* Ag₂HgS₃SeSi [Cm]: SOGGA formation energy -0.30 eV atom⁻¹
* PdRhZn₂ [P4/mmm]: hybrid DFT (HSE06) (remark: doubtful: it includes the strain energy of another functional's geometry) formation energy -0.68 eV atom⁻¹
* HfZr2Zn3 [P4/mmm]: PET-OMat-S (machine-learned potential) formation energy -0.26 eV atom⁻¹
* CN₄Nb₃Ti₂ [P6̄m2]: DFT-PBEsol formation energy -1.16 eV atom⁻¹
* C₄TiV₃ [Pmm2]: r²SCAN-L formation energy -0.13 eV atom⁻¹
* MgPt₂Sn [I4/mmm]: DFT (LDA) formation energy -0.64 eV atom⁻¹
* PRbSe₃ [Immm]: DFT-PBEsol formation energy -0.50 eV atom⁻¹
* I₂Li₄O [I4/mmm]: DFT (r2SCAN) formation energy -1.71 eV atom⁻¹
* Cu₃Ge₂Rh₄ [P3̄m1]: MACE-MPA-0 (machine-learned potential) formation energy -0.29 eV atom⁻¹
* SbZr₃ [Pm3̄m]: DFT-PBEsol formation energy -0.47 eV atom⁻¹
* TaB2F8 [C2/m]: DFT (r2SCAN) (remark: doubtful: it includes the strain energy of another functional's geometry) formation energy -2.50 eV atom⁻¹
* Al₂CuNb [P4/mmm]: r²SCAN+rVV10 formation energy -0.39 eV atom⁻¹
* S₅SeTi₃ [P3m1]: r²SCAN+D3(BJ) formation energy -1.38 eV atom⁻¹
* AuLiMgSe₂ [Pccm]: optB86b-vdW formation energy -0.87 eV atom⁻¹
* HfTi₅W₂Zn₄ [I4/mmm]: AM05 (remark: doubtful: it includes the strain energy of another functional's geometry) formation energy -0.16 eV atom⁻¹
* Ir₃Ti [P6₃/mmc]: DFT (LDA) (remark: doubtful: it includes the strain energy of another functional's geometry) formation energy -0.67 eV atom⁻¹
* C₃GeSi₅Sn [Cm]: optB88-vdW (remark: doubtful: it includes the strain energy of another functional's geometry) formation energy 0.21 eV atom⁻¹
* AuIrO₂ [P6₃/mmc]: DFT-PBEsol formation energy -0.31 eV atom⁻¹
* Pt₂SSe₂Te [C2/m]: PET-OMAD-S (machine-learned potential) (remark: doubtful: it includes the strain energy of another functional's geometry) formation energy -0.37 eV atom⁻¹
* Ag₄Te₄Ti [I4̄2m]: DFT (LDA) (remark: doubtful: it includes the strain energy of another functional's geometry) formation energy -0.21 eV atom⁻¹
* CdSe₂Te₂Zn₃ [Pm]: r²SCAN+SOC (remark: doubtful: it includes the strain energy of another functional's geometry) formation energy -0.66 eV atom⁻¹
* InAlSb2 [P4/mmm]: optB88-vdW formation energy 0.13 eV atom⁻¹
* As₃BIn₃Sb [Amm2]: DFT (LDA) formation energy 0.05 eV atom⁻¹
* In5Al3Sb8 [Cm]: hybrid DFT (HSE06) formation energy -0.24 eV atom⁻¹
* NiCdGa [Amm2]: DFT-PBEsol formation energy -0.15 eV atom⁻¹
* BrCdCl₅IrRb [P1]: MACE-MPA-0+D3(BJ) (machine-learned potential) formation energy -1.19 eV atom⁻¹
* F₃Li₂Rb [I4/mmm]: DFT-PBEsol formation energy -2.84 eV atom⁻¹
* La6SnSiC2 [Fm-3m]: hybrid DFT (HSE06) formation energy -0.46 eV atom⁻¹
* AlCuY₄Zn₂ [R3̄m]: hybrid DFT (HSE06) (remark: doubtful: it includes the strain energy of another functional's geometry) formation energy -0.38 eV atom⁻¹
* Mg3Hf2Ru [P4/mmm]: hybrid DFT (HSE06) (remark: doubtful: it includes the strain energy of another functional's geometry) formation energy -0.19 eV atom⁻¹
* CdSe₂TeZn₂ [Cmc2₁]: PET-OMAD-S+D3(BJ) (machine-learned potential) formation energy -0.47 eV atom⁻¹
* PbSi₃ [C2/m]: r²SCAN+SOC (remark: doubtful: it includes the strain energy of another functional's geometry) formation energy 0.28 eV atom⁻¹